When Al5GaP5As (space group Pmm2) is calculated with HSE06, the calculated E_g (direct) is 2.187 eV.